DFT results

La2NiP (space group Cmcm, No. 63) by r2SCAN+rVV10 → ⟨q_Bader⟩(La) 1.44 e, ⟨q_Bader⟩(Ni) -1.09 e, ⟨q_Bader⟩(P) -1.79 e
CaLaC4 (space group C2/m, No. 12) by DFT (r2SCAN) → ⟨q_Bader⟩(Ca) 1.54 e, ⟨q_Bader⟩(La) 1.90 e, ⟨q_Bader⟩(C) -0.86 e
ordered Cs0.5Na0.5C (space group Pbcm, No. 57) by DFT (r2SCAN) → ⟨q_Bader⟩(Cs) 0.80 e, ⟨q_Bader⟩(Na) 0.84 e, ⟨q_Bader⟩(C) -0.82 e
Mg2Pd5As (space group Pbam, No. 55) by DFT (r2SCAN) → ⟨q_Bader⟩(Mg) 1.61 e, ⟨q_Bader⟩(Pd) -0.63 e, ⟨q_Bader⟩(As) -0.08 e
cobalt digermanide (CoGe2) (space group Fm-3m, No. 225) by DFT (r2SCAN) → ⟨q_Bader⟩(Co) -0.35 e, ⟨q_Bader⟩(Ge) 0.17 e
HfNiCuAl (space group P-6m2, No. 187) by DFT (r2SCAN) → ⟨q_Bader⟩(Hf) 1.64 e, ⟨q_Bader⟩(Ni) -1.77 e, ⟨q_Bader⟩(Cu) -1.38 e, ⟨q_Bader⟩(Al) 1.52 e
Ta2NbW (space group Fm-3m) by DFT (r2SCAN) → ⟨q_Bader⟩(Ta) 0.36 e, ⟨q_Bader⟩(Nb) 0.31 e, ⟨q_Bader⟩(W) -1.03 e
YRhSn (space group Pnma) by DFT (r2SCAN) → ⟨q_Bader⟩(Y) 1.67 e, ⟨q_Bader⟩(Rh) -1.46 e, ⟨q_Bader⟩(Sn) -0.21 e
WPd2Ag (space group P4/mmm) by DFT (r2SCAN) → ⟨q_Bader⟩(W) 0.79 e, ⟨q_Bader⟩(Pd) -0.41 e, ⟨q_Bader⟩(Ag) 0.03 e
NbVF6 (space group P-1, No. 2) by r2SCAN+U → ⟨q_Bader⟩(Nb) 2.70 e, ⟨q_Bader⟩(V) 1.73 e, ⟨q_Bader⟩(F) -0.74 e
Pr4Pd10In21 (space group C2/m, No. 12) by DFT (r2SCAN) → ⟨q_Bader⟩(Pr) 1.42 e, ⟨q_Bader⟩(Pd) -0.93 e, ⟨q_Bader⟩(In) 0.17 e
Sr2Pt4Zn3Ga (space group P-4m2, No. 115) by DFT (r2SCAN) → ⟨q_Bader⟩(Sr) 1.44 e, ⟨q_Bader⟩(Pt) -1.12 e, ⟨q_Bader⟩(Zn) 0.36 e, ⟨q_Bader⟩(Ga) 0.51 e
Na3In2(PO4)3 (space group C2/c) by DFT (r2SCAN) → ⟨q_Bader⟩(Na) 0.90 e, ⟨q_Bader⟩(In) 2.09 e, ⟨q_Bader⟩(P) 3.87 e, ⟨q_Bader⟩(O) -1.54 e
C6H16N2S4W (space group P-1, No. 2) by r2SCAN+rVV10 → ⟨q_Bader⟩(N) -1.12 e, ⟨q_Bader⟩(H) 0.20 e, ⟨q_Bader⟩(W) 1.83 e, ⟨q_Bader⟩(C) 0.10 e, ⟨q_Bader⟩(S) -0.84 e
YZrIn2 (space group Pmmm, No. 47) by DFT (r2SCAN) → ⟨q_Bader⟩(Y) 1.30 e, ⟨q_Bader⟩(Zr) 0.87 e, ⟨q_Bader⟩(In) -1.08 e
YAg5S4 (space group Immm, No. 71) by DFT (r2SCAN) → ⟨q_Bader⟩(Ag) 0.41 e, ⟨q_Bader⟩(Y) 2.04 e, ⟨q_Bader⟩(S) -1.02 e